diffusion of the Si self-interstitial along the coincidence interface of B20 CoSi(001) with Ti(0001), domain matching at 6:15 surface unit cells, 0° twist, Ti carrying strains of 3.4% and -0.5% by r²SCAN (remark: this method missed its lab check; an idealized interface; metastable, as the host can rebuild around the defect; the host has moments that may be an artifact; not relaxed in its magnetic state; the defect's lowest form includes an antisite, and might come apart; r2SCAN probably overstates its magnetism; the interface was relaxed in a higher electronic state) -> segregation energy from the same defect in bulk CoSi (negative if bound) -5.92 eV